Calculations on glassy Se68S13Si12Ge7 with r2SCAN+rVV10 (remark: a learned potential made the glass) yield a density of 3.597 g/cm3, a tensile modulus of 11.054 GPa, a mean coordination number of 2.380, an average bond distance of 2.304 Å and a ΔEf of -0.181 eV per atom.

Calculations on glassy SiO2-B2O3-P2O5 (molar ratio 66.7:30:3.3) with r2SCAN+rVV10 (remark: a learned potential made the glass; the cells have voids) yield an electronic contribution to the dielectric constant of 2.11 and a static dielectric constant of 3.55.

Calculations on glassy Se67Si33 with r2SCAN+rVV10 (remark: a learned potential made the glass) yield an average Born dynamical charge of selenium of -1.05 e and an average Born dynamical charge of silicon of 2.13 e.

Calculations on amorphous Ge29Ga28Te26Se17 with r2SCAN+rVV10 (remark: a learned potential made the glass; this method failed its lab check; its conductivities tend to be low) yield a 100 K thermal conductivity by the Allen-Feldman (AF) method of 0.180 W m⁻¹ K⁻¹, a 150 K thermal conductivity by the Allen-Feldman (AF) method of 0.194 W m⁻¹ K⁻¹, a 200 K thermal conductivity by the Allen-Feldman (AF) method of 0.199 W m⁻¹ K⁻¹, a 250 K thermal conductivity by the Allen-Feldman (AF) method of 0.202 W m⁻¹ K⁻¹, a 400 K thermal conductivity by the Allen-Feldman (AF) method of 0.205 W m⁻¹ K⁻¹ and a 500 K thermal conductivity by the Allen-Feldman (AF) method of 0.206 W m⁻¹ K⁻¹.

With r2SCAN+rVV10, we obtain for glassy S38As31Ge31 (remark: a learned potential made the glass) an electronic contribution to the dielectric constant of 9.34 and a static dielectric constant of 13.5.

Calculations on glassy TiO2-ZrO2 (39 mol% ZrO2, balance TiO2) with r2SCAN+rVV10 (remark: a learned potential made the glass) yield a density of 4.58 g/cm3.

With r2SCAN+rVV10, we obtain for glassy La2O3-HfO2 (molar ratio 42.9:57.1) (remark: a learned potential made the glass) a phonon heat capacity Cv(100 K) in the harmonic approximation of 0.147 J/(g K), a phonon heat capacity Cv(150 K) in the harmonic approximation of 0.208 J/(g K), a phonon heat capacity Cv(200 K) in the harmonic approximation of 0.252 J/(g K), a phonon heat capacity Cv(250 K) in the harmonic approximation of 0.282 J/(g K), a phonon heat capacity Cv(300 K) in the harmonic approximation of 0.302 J/(g K) and a phonon heat capacity Cv(400 K) in the harmonic approximation of 0.328 J/(g K).

With r2SCAN+rVV10, we obtain for glassy TiO2-doped ZrO2 (11 mol% TiO2) (remark: a learned potential made the glass; this method failed its lab check; its conductivities tend to be low) a 600 K thermal conductivity by the Allen-Feldman (AF) method of 1.25 W m⁻¹ K⁻¹.